DFT results

Calculations on interstitial Mo in YAG (Y3Al5O12) (Ia-3d) with hybrid DFT (HSE06) (remark: a lower state may be missing; less sure for a partly filled d or f shell; an unsure finite-size correction; the carriers may be the host's own; a charge may not be stable; the host's gap may be too narrow; this method missed its lab check) yield a transition level (+5/+6) above Ev of 0.39 eV and a transition level (+5/+6) below Ec of 5.90 eV.